First-principles data

Compound	Symmetry	Case	Functional	Remark	Result
Co	P6$_3$/mmc, #194	O interstitial defect, ferromagnetic, p(O$_2$) = 1 bar, assuming no compound formation	r²SCAN on rescaled RPBE geometries	the same calculation in RPBE missed its lab check on heats of solution; this functional tends to overestimate metals' moments; beyond the dilute limit, so only a formal value	common logarithm of the equilibrium O-to-host atom ratio in solid solution at 100 °C -0.3
Ni	Fm$\bar{3}$m, #225	O–vacancy complex, ferromagnetic, equilibrium vacancy concentration, p(O$_2$) = 1 bar, assuming no compound formation	PBEsol on rescaled RPBE geometries	not checked against measurements	common logarithm of the equilibrium O-to-host atom ratio in solid solution at 100 °C -14.0; common logarithm of the equilibrium O-to-host atom ratio in solid solution at 400 °C -9.3; common logarithm of the equilibrium O-to-host atom ratio in solid solution at 800 °C -7.0
Ta	Im-3m	O trapped at a vacancy, vacancies in equilibrium, under 1 bar each of H2O and H2, if no compound forms	RPBE on rescaled r²SCAN geometries	not checked against measurements	common logarithm of the equilibrium O-to-host atom ratio in solid solution at 100 °C -13.1; common logarithm of the equilibrium O-to-host atom ratio in solid solution at 400 °C -7.9; common logarithm of the equilibrium O-to-host atom ratio in solid solution at 800 °C -5.2
TaN	P$\bar{6}$m2, #187	O interstitial defect, P_H$_2$O = P_H$_2$ = 1 bar, solid solution only, compounds not considered	r²SCAN+rVV10 on rescaled r²SCAN geometries	not checked against measurements	common logarithm of the equilibrium O-to-host atom ratio in solid solution at 100 °C -35.0; common logarithm of the equilibrium O-to-host atom ratio in solid solution at 400 °C -20.7; common logarithm of the equilibrium O-to-host atom ratio in solid solution at 800 °C -13.9
W	Im$\bar{3}$m, #229	O interstitial defect, P_H$_2$O = P_H$_2$ = 1 bar, solid solution only, compounds not considered	r²SCAN	this method missed its lab check on heats of solution	common logarithm of the equilibrium O-to-host atom ratio in solid solution at 100 °C -44.8; common logarithm of the equilibrium O-to-host atom ratio in solid solution at 400 °C -25.6; common logarithm of the equilibrium O-to-host atom ratio in solid solution at 800 °C -16.5